Calculated properties

- AlSnS2 in No. 140: HSE06 average volume per atom 24.0 Å^3/atom
- In3Al2P4Sb in No. 44: DSH+SOC calculated VBM–CBM gap 1.17 eV
- Hf2TiAlC4 in Pmmm: r²SCAN formation energy -0.63 eV per atom
- RbLi2VO4 in I-42m: r²SCAN ρ_calc 3.328 g/cm³, mean NN distance 1.942 Å, lattice parameter a 5.416 Å, lattice constant c 7.292 Å, mean bond length between the Rb site and its 4 nearest neighbours 2.668 Å